DFT results

According to SCAN, cubic HfN (Fm-3m, #225) (constrained to the HfC lattice) has a density of states within about 0.2 eV of the Fermi level of 0.320 states/eV per atom and a mean Fermi velocity of 10.51 10⁵ m/s.
At the PBEsol level, orthorhombic Nb2Ru4CuAl3 (Amm2, #38) (+0.8% isotropic strain within the (010) plane) shows a density of states within about 0.2 eV of the Fermi level of 0.517 states/eV per atom, an energy relative to the unstrained cell of 1.762 meV/atom and a mean in-plane stress, positive in tension of 2.556 GPa.
At the PBEsol level, orthorhombic TaWO4 (Cmmm, #65) (remark: doubtful) shows a density of states within about 0.2 eV of the Fermi level of 0.424 states/eV per atom.
According to BLYP, tetragonal IrCo2Al (P4/mmm, #123) has a density of states within about 0.2 eV of the Fermi level of 1.000 states/eV per atom, a mean Fermi velocity of 2.689 10⁵ m/s, a spin polarisation near the Fermi level of 3.89 % and a largest spin moment on one atom of 1.014 μB.
According to PBEsol, orthorhombic TaSiC2 (Pmm2, #25) has a density of states within about 0.2 eV of the Fermi level of 0.356 states/eV per atom.
At the WC level, PtPd5Ge2Si (Pm) shows a density of states within about 0.2 eV of the Fermi level of 0.222 states/eV per atom.
According to LDA, Ag2AuSn (P3m1) (+1.5% biaxial strain in the (0001) plane) has a density of states within about 0.2 eV of the Fermi level of 0.321 states/eV per atom and a mean Fermi velocity of 10.37 10⁵ m/s.
According to r²SCAN+rVV10, monoclinic Nb2VRe (P2/m, #10) has a density of states within about 0.2 eV of the Fermi level of 0.736 states/eV per atom and a mean Fermi velocity of 5.168 10⁵ m/s.
According to PBE, β-Sn (I41/amd, #141) has a density of states within about 0.2 eV of the Fermi level of 0.466 states/eV per atom, a mean Fermi velocity of 12.95 10⁵ m/s, a Drude plasma energy (mean over directions) of 9.269 eV, a Drude plasma energy (in the basal plane) of 9.549 eV, a Drude plasma energy (along c) of 8.682 eV and a resistivity times mean free path, ρλ (mean over directions) of 8.261 10⁻¹⁶ Ω m².
According to PBE, orthorhombic TiVO4 (Cmmm, #65) (constrained to the CrVO4 lattice) has a density of states within about 0.2 eV of the Fermi level of 0.445 states/eV per atom, a spin polarisation near the Fermi level of 99.11 % and a largest spin moment on one atom of 0.874 μB.
According to WC+SOC, hcp Pd has a density of states within about 0.2 eV of the Fermi level of 2.261 states/eV per atom.
At the PBEsol level, monoclinic Y4BiAsO4 (C2/m, #12) (uniaxially strained by -4.5% along [010], zero transverse strain) shows a density of states within about 0.2 eV of the Fermi level of 0.125 states/eV per atom, an energy relative to the unstrained cell of 18.97 meV/atom and a uniaxial stress, positive in tension of -7.049 GPa.